{"compound": "Zn2SnO4 (P4122) with W on 12.5% of the Zn sites (3.1×10²¹ cm⁻³)", "system": "periodic array of neutral dopants, site beside 6 O, at the undoped r2SCAN lattice, site symmetry 2, no spin-orbit coupling", "method": "LAK on r2SCAN geometries", "remark": "not checked against measurements; the valence band edge is ill-defined", "mean energy of the majority-spin W d level in the conduction band relative to the VBM [eV]": 2.47, "onset of the majority-spin W d-derived states in the conduction band above the VBM [eV]": 2.05, "upper edge of the majority-spin W d band in the conduction band, above the VBM [eV]": 2.78, "percent occupancy of the majority-spin W d resonant level in the conduction band [%]": 100, "W contribution to the W d level in the conduction band, majority-spin channel [%]": 78}